GeNb2O6 (Cc), Er on Ge's site, in the growth that favours it most / r²SCAN with HSE06 band edges (remark: further charges may be stable) / E_f(q = +1, E_F = E_VBM): -0.78 eV
Cs2CdSn3Se8 (#19), Se vacancy, Wyckoff 4a (0.03, 0.87, 0.46), at the chemical potential limit that most favors the defect / r²SCAN+rVV10 with HSE06 band edges (remark: further charges may be stable) / E_f(q = +2, E_F = E_VBM): 0.14 eV / E_f(q = +1, E_F = E_VBM): 0.41 eV / E_f(q = 0, E_F = E_VBM): 0.71 eV